## (3 1 0)-oriented cubic perovskite SrTaO3 surface
r2SCAN meta-GGA results
surface energy γ: 1.17 J m⁻²

## (01-12)-oriented Ge2 P2 Se5 surface (P-3m1, no. 164)
r2SCAN+rVV10 results
remark: perhaps lowered by a distortion
surface energy γ: 0.22 J m⁻²

## (1 0 1)-oriented FeB-type hafnium monoboride surface (Pnma, no. 62)
r2SCAN meta-GGA results
surface energy γ: 2.62 J m⁻²

## (1 0 -2)-oriented Ca2 Ir1 O6 Zn1 surface (P21/c, no. 14)
r2SCAN meta-GGA results
surface energy γ: 1.15 J m⁻²

## (1 0 -1)-oriented As1 Ga3 Te3 surface (Cm, no. 8)
r2SCAN+rVV10 results
surface energy γ: 0.54 J m⁻²

## (1 1 -2)-oriented Al2 Ge2 O7 surface (C2/c, no. 15)
r2SCAN+rVV10 results
surface energy γ: 1.58 J m⁻²

## (0001)-oriented hexagonal close-packed thulium surface
r2SCAN+rVV10 results
surface energy γ: 1.38 J m⁻²

## (2 0 -1)-oriented In1 O6 V2 surface (C2/m, no. 12)
r2SCAN meta-GGA results
remark: perhaps lowered by a distortion
surface energy γ: 0.85 J m⁻²

## MgZnO2 (Pmc21), (130) surface
r2SCAN meta-GGA results
surface energy γ: 1.33 J m⁻²

## (1 0 0)-oriented C1 N4 Ti8 surface (P-4m2, no. 115)
DFT (PBEsol) results
surface energy γ: 1.91 J m⁻²

## PdTe (P42/m), (100) surface
r2SCAN meta-GGA results
remark: perhaps lowered by a distortion
surface energy γ: 0.68 J m⁻²

## (0 1 -2)-oriented thallium carbodiimide surface (P-1, no. 2)
r2SCAN+rVV10 results
surface energy γ: 0.26 J m⁻²

## SrAg9Zn2 (I41/amd), (110) surface
DFT (PBEsol) results
surface energy γ: 0.97 J m⁻²

## Y6C2N (C2/m), (100) surface
DFT-LDA results
surface energy γ: 1.11 J m⁻²

## (1 1 1)-oriented H1 Nb2 surface (C222, no. 21)
r2SCAN+rVV10 results
surface energy γ: 2.22 J m⁻²

## (0 1 1)-oriented N3 Ta1 Th1 surface (Pnma, no. 62)
r2SCAN meta-GGA results
surface energy γ: 1.07 J m⁻²

## (1 1 0)-oriented tetraarsenic triselenide surface (Pnma, no. 62)
r2SCAN+rVV10 results
surface energy γ: 0.18 J m⁻²

## (01-12)-oriented O1 Zr4 surface (R-3, no. 148)
r2SCAN meta-GGA results
surface energy γ: 1.98 J m⁻²

## (1 1 2)-oriented Cd1 Cu1 In1 Se3 surface (I-42d, no. 122)
r2SCAN+rVV10 results
remark: may be polar
surface energy γ: 0.62 J m⁻²

## (1 0 1)-oriented Pd5 Pt1 Si1 surface (P4/mmm, no. 123)
r2SCAN meta-GGA results
surface energy γ: 1.63 J m⁻²

## (11-20)-oriented Cl7 Cs1 Mo3 surface (P-31c, no. 163)
r2SCAN+rVV10 results
surface energy γ: 0.22 J m⁻²

## (1 1 0)-oriented Fe3 Mn1 surface (P4/mmm, no. 123)
r2SCAN meta-GGA results
surface energy γ: 2.15 J m⁻²

## (2 2 1)-oriented Ag2 Sc1 Sn1 surface (P4/mmm, no. 123)
r2SCAN meta-GGA results
surface energy γ: 0.97 J m⁻²

## (1 0 1)-oriented CuAl2-type dimanganese boride surface
r2SCAN meta-GGA results
surface energy γ: 2.35 J m⁻²